According to r2SCAN on r2SCAN+rVV10 geometries, a surface Hf atom (bonded to 5 O, and to S of the adsorbate; 0.8 Å below the adsorbate-free surface's top heavy atom) beside intact adsorbed H2S on clean monoclinic HfO2(001) slab (adsorbed at a surface density of 0.95 × 10¹⁴ per cm²) (remark: the surface is metastable, as it has a lower form; at best metastable, as a reacted form is lower) has an initial-state Bader charge of Hf (no core hole) of 2.57 e and a Bader charge on Hf in the core-hole state, including the charge of the hole of 2.68 e.